HSE06 predicts that the (110) surface of skutterudite IrP3 in Im-3 (ending in P over 2 P, from the bulk band edges) has an ionisation energy of 4.6 eV.
HSE06 predicts that a monoclinic Ga₂Ag₂TeSe₃(110) slab in C2, no. 5 (Ag-terminated, with Se beneath, from the bulk band edges) has an ionisation energy of 5.8 eV.
HSE06 gives an orthorhombic calcium pyrotantalate(010) slab in Cmc2₁, no. 36 (CaO-terminated, with O beneath, from the bulk band edges) an ionisation energy of 7.6 eV.
r2SCAN+U gives the (001) surface of BaMn2Si2O7 in C2/c (ending in MnO over O, from the bulk band edges) an ionisation energy of 4.9 eV.